First-principles data

According to r2SCAN+rVV10, the reaction P-O + H2S → P-SH + H-O of one molecule with one P-O bond in phosphosilicate glass (PSG) with P:Si = 1:8 (Si<sub>32</sub>P<sub>4</sub>O<sub>74</sub> model) (at one 1.55 Å bond picked as typical, with the attacked P bonded to 4 O, and the leaving O to 1 P and 1 Si at an angle of 152° to the bond, before the molecule comes) (remark: the glass is a bond-switching model) has a net Bader charge of the phosphorus atom under attack of 3.78 e and a partial charge (Bader) on the leaving O of -1.61 e.